First-principles data

ZrSnGeSi3N8 in R3m; DFT (LDA); average electron effective mass: 0.23 m0
rhombohedral ordered AlP₀.₅As₀.₅ in R3m; DFT-PBEsol; average electron effective mass: 0.31 m0
monoclinic MgCdW₂O₈ in P2, constrained to the MgZnW₂O₈ lattice; DFT-PBE; average electron effective mass: 2.21 m0
rhombohedral ScLuAlInO₆ in R3; DFT-PBE; average electron effective mass: 0.41 m0